Simulation summary

[HISS + one-dimensional multiphonon theory with HSE06 coupling] wurtzite aluminum nitride, pair made of Ca substituting for Al and an Al vacancy defect (CaAl–VAl), overall spin moment 2 μB when the defect charge is +2, 1 μB when it is +1 (remark: the same atoms are lower as another defect; such values missed their lab check badly, and real capture can be far faster): direct multiphonon capture cross-section at 300 K (hole capture at charge +1) = 2.3e-18 cm²
[r2SCAN + harmonic transition-state theory] near-interface Si dangling bond with three O neighbours in SiO₂ on the polar 4H-SiC surfaces, 4.6 Å into the amorphous SiO2 from interface 1, the Si face, (0001), of 4H-SiC against SiO2, total charge 0, reaction: Si-H + H2S → Si-SH + H2 (remark: one path at one site in one model; an end point may not be fully relaxed; the path dips below its end; the products have a lower arrangement; only H's modes are counted; no tunnelling; not checked against measurements): kinetic isotope effect on the reverse rate, hydrogen over deuterium (at 125 °C) = 1.9, kinetic isotope effect on the reverse rate, hydrogen over deuterium (at 400 °C) = 2.0
[PBEsol ΔSCF on r2SCAN+rVV10 geometries] bare W(110), O atom (in CH3O; bonded to C, and to W of the surface) of reacted Si(nPr)(OMe)3 (split into C5H13O2Si (on W) and CH3O (on W)), coverage 0.67 per nm² (remark: its lab check passed, but had no case like this; other products may be lower): core-level O 1s binding energy (from the Fermi level, calibrated to one measured line) = 531.21 eV
[optB88-vdW//rev-vdW-DF2] the reaction SiH2Cl2* → SiHCl2* + H* on Si-terminated PtSi(011) (axes b < a < c) precovered with 15.8 Si per nm², 1.58 nm² cell (remark: the same calculation in rev-vdW-DF2 missed its lab check on clean surfaces' barriers; the search may have missed a lower arrangement of the layer; it binds differently on the clean surface): energy of the transition state less that on the clean surface, both relative to the gas = 0.23 eV
[r2SCAN] amorphous ternary oxide containing gallium and zinc in a mole ratio of 1 to 2, Zn atom (neighbours O at 1.89, 1.90 and 1.95 Å; nearest metal Zn at 2.83 Å; 2.84 Å from the defect) at an O vacancy (charge +2; the missing O was bonded to 4 Zn; nearest metals Zn at 2.2 Å, Zn at 2.6 Å, Zn at 2.8 Å, Ga at 3.1 Å and Zn at 3.3 Å) (remark: not checked against measurements; a learned potential made the glass; includes a lasting rearrangement of the glass; without the cell's charged background, about 0.2 eV higher per unit of positive charge; with the core hole its sign may differ): initial-state Zn 1s binding-energy shift (relative to its element's mean in the defect-free film) = 0.26 eV, initial-state Zn 1s binding-energy shift (relative to the same atom without the defect) = 0.40 eV
[HSE06-D3(BJ)//r2SCAN+rVV10] LaCl₃ (10-10) surface, reaction La(OH)2* + Cl* + H2O(g) → La(OH)3* + HCl(g) at a top La atom (originally bonded to 8 Cl), cell area 1.96 nm² (remark: not checked against measurements): reaction energy of the ligand's uptake = 0.70 eV
[r2SCAN] anatase-phase TiO₂ (space group I41/amd) with 3.12% of the Ti atoms replaced by W (9.1×10²⁰ cm⁻³), periodically repeated neutral dopants, lattice constants fixed at the undoped r2SCAN values, no SOC (remark: not checked against measurements): Fermi level above the conduction band edge (undoped host with as many electrons in rigid bands) = 0.449 eV, density of states at the Fermi level (undoped host with as many electrons in rigid bands) = 8.6e+21 per eV per cm³
[rev-vdW-DF2] bare MgO(100), band of the antisymmetric C-H stretch of CH3 bonded to Si (4 modes per cell) at the reacting site after the step SiMe3(NMe2) → SiMe3* + NMe2*, 1.4 nm² cell (remark: the product may have lower forms): mean length of the stretching bonds = 1.103 Å
[RPBE] a Ge dangling bond (backed by three Si) near the interface of SiO2 on relaxed Si0.75Ge0.25(001), 0.5 Å into the Si0.75Ge0.25 from interface 2, total charge 0, reaction: Ge• + H2 → Ge-H + H (remark: one path at one site in one model; the same calculation in HSE06 missed its lab check): reaction energy from separated reactants to separated products = 1.50 eV
[rev-vdW-DF2] H adlayer on the Al-terminated Ni₂Al₃(10-11) surface, A = 1.21 nm² (remark: the surface itself rearranges): work function (14.9 per nm²) = 4.98 eV, mean Bader charge per adsorbate (14.9 per nm²) = -0.77 e, work function (16.5 per nm²) = 4.70 eV, mean Bader charge per adsorbate (16.5 per nm²) = -0.77 e, work function (20.7 per nm²) = 4.85 eV, mean Bader charge per adsorbate (20.7 per nm²) = -0.73 e
[r2SCAN with semicore states] amorphous In-Ga oxide (In:Ga = 3:1), In atom (bonded to 6 O at 2.07 to 2.43 Å), defect-free, quenched sample 5 (remark: such values missed their lab check, which had only other elements; a learned potential made the glass): quadrupole coupling C_Q of ¹¹⁵In = 374 MHz
[HSE06] Si2N2O (Cmc21), Co on Si's site, charge 0, spin 5/2, about C1 symmetry, nucleus: O with 1 Si at 1.60 Å and 1 Co at 1.78 Å, 1.78 Å from the atom with the most spin: principal ¹⁷O hyperfine value (smallest in size) = -15.3 MHz, principal ¹⁷O hyperfine value (middle in size) = -19.9 MHz, principal ¹⁷O hyperfine value (largest in size) = -25.0 MHz, core-polarization part of the isotropic ¹⁷O hyperfine coupling = 7.48 MHz
[r2SCAN molecular dynamics] bare a-Al₂O₃ surface, one impact of a neutral 25 eV H atom, along the normal, targeting a point 0.1 Å from the highest Al, on a line 0.10 Å from Al 0.5 Å below the top and 1.69 Å from O at the top, slab at 0 K, depths under the host's highest atom (negative = above) (remark: one trajectory, not a mean; a learned potential made the glass): kinetic energy of the projectile (at 5.7 fs) = 21.11 eV, kinetic energy of the projectile (at 6.7 fs) = 22.06 eV, kinetic energy of the projectile (at 7.6 fs) = 21.98 eV, kinetic energy of the projectile (at 8.6 fs) = 21.94 eV
[r2SCAN] molybdenum (Mo) (Im-3m), interstitial N paired with Ta substituting for Mo, 108-atom host supercell (remark: not checked against measurements): binding energy (of the most stable configuration found, positive if they attract) = 0.254 eV
[PBEsol ΔSCF on r2SCAN+rVV10 geometries] hydroxylated monoclinic ZrO2(-111), with 4.5 bridging OH per nm², Hf atom (bonded to 4 I, and to 2 O of the surface) of intact adsorbed HfI4, coverage 0.75 per nm² (remark: not checked against measurements; a bond of the surface opens; less sure for a transition metal in a compound): core-level Hf 4f7/2 binding-energy shift (relative to Hf bonded to 4 I in gaseous HfI4) = -1.99 eV
[HSE06 ΔSCF on r2SCAN geometries] amorphous ternary oxide containing indium and zinc in a mole ratio of 1 to 3, Zn atom (neighbours O at 1.94, 1.96 and 1.97 Å; H at 1.69 Å; nearest metal Zn at 2.66 Å; 1.69 Å from the defect) at an O vacancy holding two H (charge 0; as two H on metals; the missing O was bonded to 1 In and 3 Zn; nearest metals In at 2.0 Å, Zn at 2.1 Å, Zn at 2.1 Å, Zn at 2.3 Å and In at 3.3 Å) (remark: not checked against measurements; a learned potential made the glass): core-level Zn 2p binding-energy shift (relative to its element's mean in the defect-free film) = -0.33 eV